With r²SCAN+rVV10, we obtain for AgBiO$_2$ in P2$_1$/m an elastic constant (C11) of 97.4 GPa, an elastic constant (C12) of 41.8 GPa, an elastic constant (C13) of 29.2 GPa, an elastic constant (C22) of 109 GPa, an elastic constant (C23) of 38.9 GPa and an elastic constant (C33) of 70.6 GPa.
Calculations on Rb$_2$NpSnTe$_4$ in P2/m with r²SCAN+rVV10 shifted to the HSE06 gap yield a refractive index at 589 nm (nearly perpendicular to the ab plane) of 2.85, a refractive index at 589 nm (at 4° from a) of 3.40 and a refractive index at 589 nm (along b) of 3.64.
Calculations on ScNbNi$_4$Al$_2$ in P4/mmm with r2SCAN meta-GGA yield a plasma frequency of 3.94 eV, a rms Fermi velocity of 3.44 ×10⁵ m/s, a resistivity times mean free path of 11.5 ×10⁻¹⁶ Ω m², a lowest plasma frequency of 3.88 eV, a highest plasma frequency of 4.04 eV and a resistivity times mean free path along best axis of 10.7 ×10⁻¹⁶ Ω m².
Calculations on Cs3RbNp2Te6 in C2/m with r²SCAN+rVV10 yield a magnetic moment of 0.00 μB per atom.
Calculations on Sr3Ni4Zn2 in C2/m with r2SCAN meta-GGA yield an electrons per atom (filled shells, Ni 3d) of 9.1, a band centre from the Fermi level (filled shells, Ni 3d) of -1.51 eV, an electrons per atom (filled shells, Zn 3d) of 10 and a band centre from the Fermi level (filled shells, Zn 3d) of -7.24 eV.
Calculations on RuOsTe$_4$ in P2/m with r2SCAN meta-GGA yield a hole mass (at 22° from a) of 0.34 m_e, a hole mass (along b) of 0.46 m_e and a hole mass (at 18° from [10−1]) of 0.77 m_e.
Calculations on Nd$_2$B$_6$O$_{10}$(OH)$_4$·H$_2$O in C2/c with r²SCAN+rVV10 yield a mean Bader charge (Nd) of 2.31 e, a mean Bader charge (H) of 0.65 e, a mean Bader charge (B) of 2.43 e and a mean Bader charge (O) of -1.54 e.
With r2SCAN meta-GGA, we obtain for SrPd$_2$SbAs in P4/nmm a unscreened plasma energy of free electrons of 4.15 eV, a least unscreened plasma energy over polarisations of 2.42 eV, a lowest plasmon of 14.06 eV, a plasmonic quality −ε1/ε2 at 633 nm of 0.91, a sunlight absorbed by an opaque piece of 38 % and a daylight through a 10 nm film of 52 %.
With r²SCAN+rVV10, we obtain for zinc gallium telluride (ZnGa$_2$Te$_4$) in P$\bar{4}$2m a volume of 29.9 Å³ per atom.
With r²SCAN+rVV10, we obtain for AgNp$_2$I$_8$ in C2/m an electrons per atom (filled shells, Ag 4d) of 9.8, a band centre from the Fermi level (filled shells, Ag 4d) of -3.60 eV, an electrons per atom (filled shells, Np 6d) of 2.0, an electrons per atom (filled shells, Np 5f) of 4.2, a band centre from the Fermi level (filled shells, Np 5f) of -0.50 eV and an electrons per atom (filled shells, I 5p) of 5.2.
Calculations on RbAgCl$_2$ in Cmcm with HSE06 hybrid DFT yield a calculated band gap of 3.60 eV.
With r2SCAN meta-GGA, we obtain for BiMnIn$_2$S$_6$ in P$\bar{1}$ a nearest neighbours (Mn–S) of 2.37 Å, a nearest neighbours (In–S) of 2.46 Å and a nearest neighbours (Bi–S) of 2.72 Å.